Within r2SCAN meta-GGA, BaAl3 (space group #63) is found to have a net spin moment of 0.0 μB per atom.
delafossite TmAgO2 was studied in r2SCAN meta-GGA, where its Wulff-shape surface energy Σγ_hkl A_hkl/ΣA_hkl equals 0.93 J m-2, its surface area fraction of the dominant form on the equilibrium crystal shape equals 75 %, its flatness of the Wulff polyhedron equals 1, its elongation of the Wulff polyhedron equals 1.34, its sphericity Ψ of the equilibrium particle shape equals 0.86 and its ΔEf (5 nm particle) equals -2.445 eV/atom.
Au/ZnS(2 ML)/GaP(110) was studied in DFT (PBEsol), where its base-10 logarithm of the density of mid-gap states equals 13.25 per eV and cm².
The (111) surface of cubic ZnIn2S4 (space group Fd-3m) (another cut) was studied in r2SCAN+rVV10 (remark: may be polar), where its surface formation energy equals 0.9 J m-2.